DFT results

tetragonal perovskite BTO was studied in PBE0, where its calculated energy gap equals 3.94 eV. Experimentally, BaTiO3 (P4mm) has a band gap of 3.05 eV (ceramic, 298 K).
Within HSEsol, ordered Hf₀.₂₅Ti₀.₇₅O₂ (Pmmm, orthorhombic) is found to have a calculated energy gap of 3.21 eV.
KScBr4 (Cmmm) (+3% shear strain between [001] and [100]) was studied in DFT (PBE), where its calculated energy gap equals 2.40 eV.
Within revTPSS, dicopper tin trisulfide (Cm, monoclinic) (Cm ordering) is found to have a calculated energy gap of 0.00 eV.
SnSi₂O₆ (C222, orthorhombic) was studied in HSEsol, where its calculated energy gap equals 5.08 eV.
As₃SbSe₃Te₃ (Pm, monoclinic) was studied in PBE+rVV10L, where its calculated energy gap equals 0.00 eV.
w-BN (P63mc) (at 4 GPa) was studied in B3LYP, where its calculated energy gap equals 7.28 eV. Experiment gives BN (hexagonal, P63/mmc) at ambient pressure a band gap of 5.97 eV (single crystal).
MgCdSSe (P3m1) (+3.6% uniaxial strain along [11-20]) was studied in PBE0@PBE, where its calculated energy gap equals 3.24 eV.